Simulation summary

Sr2NiGe (R3m), (11-20) surface, 8.4 Å film by r2SCAN → density of states within about 0.2 eV of the Fermi energy 0.839 states/eV per atom